First-principles data

[r2SCAN+D3(BJ)] rhombohedral antimony telluride (No. 166), neutral Te antisite on the Sb site, Sb-rich environment, 35 atoms per supercell: formation energy = 1.37 eV
[MACE-MPA-0 (machine-learned potential)] PtNiCuAl3 (No. 99), neutral Al antisite on the Ni site, 24-site supercell, all Δμ = 0 relative to the elemental phases: formation energy = 2.15 eV
[GGA-PBEsol] tungsten, neutral H interstitial, 32-site supercell, all Δμ = 0 relative to the elemental phases: formation energy = 0.78 eV
[GGA-PBEsol] GaAl3N4 (P3m1), neutral Ga-on-Al antisite (site 1 of 3), 32-atom cell, from the pure elements: formation energy = 1.82 eV
[GGA-PBE] ordered K0.5Rb0.5Au (No. 225), neutral Rb vacancy, 32-site supercell, all Δμ = 0 relative to the elemental phases (remark: doubtful): formation energy = 2.46 eV
[GGA-PBE] WMoS3Se (No. 156), neutral S antisite on the Se site, 24-site supercell, all Δμ = 0 relative to the elemental phases (remark: doubtful: it includes the strain energy of another functional's geometry): formation energy = -0.43 eV
[PBE+D3(BJ)] Sb2STe2 (No. 1), neutral Te antisite on the S site (site 1 of 3), 30-site supercell, all Δμ = 0 relative to the elemental phases: formation energy = 0.29 eV
[GGA-PBEsol] gallium nitride, neutral Ga vacancy, Ga-rich environment, 36 atoms per supercell: formation energy = 7.55 eV